orthorhombic TaNiB2(101) surface [#62], NM calculation by DFT-r2SCAN → surface energy 3.09 J/m2
monoclinic Cs2Ag2Cu2TaVTe8 [#4] by r2SCAN+rVV10 → E_f -0.52 eV atom⁻¹
tetragonal AgGaSi2P4 [#82] by TASK → calculated energy gap 1.83 eV
HfO2 [Pbcn] by fully quasi-harmonic phonons in HSE06 (with r2SCAN's k-mesh correction) → full-QHA orientation-averaged linear expansion coefficient αL at room temperature with the HSE06 hybrid functional 2.7 ppm/°C [observed: HfO2 (phase not stated): linear thermal expansion coefficient 6.5 10⁻⁶/K (298 to 573 K, typical insulator ceramic)]
MnAlSi [I4mm] by DFT-HSE06 → electron Fermi-surface complexity factor calculated with the HSE06 hybrid functional 2.8, HSE06 electron effective mass along the lightest direction 0.98 m_e, effective mass m* of electrons along the axis of largest mass from the HSE06 hybrid functional 1.06 m_e, HSE06 minimum direct CB1–CB2 splitting near the CBM 1.31 eV, assured Nv*K* for electrons (HSE06) 2.8, assured conduction-band density of states effective mass at the HSE06 level 2.02 m_e
trigonal NaAgZn4Sc2O8 [#164] by DFT-HSE06 → calculated min. direct gap 2.81 eV
tetragonal K4Ca4Mn8Sn3Sb5 [#99] by DFT-r2SCAN → modulus of rigidity 21 GPa, Young's modulus 51 GPa
MgB2Se4 [I-4], bands: hse06, direction: fastest, kelvin: 300, field: 100, length: 50 by ensemble Monte Carlo (on r2SCAN's valleys corrected by HSE06) → maximum electron drift velocity 0.88 10⁷ cm/s, applied field needed to bring electrons to 90% of their highest drift velocity 160 kV/cm, electron drift velocity reduction from E_peak to 2E_peak 18 %, v_drift (electrons, F = 100 kV/cm) 0.60 10⁷ cm/s, mean electron energy ⟨E⟩ (F = 100 kV/cm) 0.060 eV, average electron transit velocity for the first 50 nm traveled in a 100 kV/cm field 0.58 10⁷ cm/s